Calculated properties

At the DFT (LDA) level, cubic strontium titanium trioxide [Pm$\bar{3}$m] (+1% (001) biaxial strain) (remark: doubtful) shows a hole mass (harmonic mean over directions) of 1.184 m_e.

At the r2SCAN+D3(BJ) level, ordered AlSe$_{0.75}$S$_{0.25}$ [P3m1] shows a hole mass (harmonic mean over directions) of 0.549 m_e.

According to DFT (LDA), In$_{3}$GaSe$_{3}$S [P3m1] has a hole mass (harmonic mean over directions) of 0.117 m_e.

According to DFT-PBE, CdHgZn$_{6}$S$_{8}$ [P3m1] (under +2.25% shear between [11$\bar{2}$0] and [1$\bar{1}$00]) has a hole mass (harmonic mean over directions) of 0.506 m_e.